Calculated properties

P1 Si1, isolated sheet
functional: HSE06@PBE
ionization energy: 6.1 eV